Simulation summary

formula & system & theory & remark & a$_{iso}$(²⁷Al) [MHz] & b(²⁷Al) = (A$_∥$ − A$_{iso}$)/2 [MHz] \\
\hline
AlN & Li–Ge defect pair (Li$_{\mathrm{Al}}$–Ge$_{\mathrm{Al}}$), charge 0, spin 1/2, about Cs symmetry, nucleus: Al with 4 N at 1.87 to 1.90 Å, 1.89 Å from the atom with the most spin & HSE06 & the isotropic part lacks core polarization & -27.4 & 1.09 \\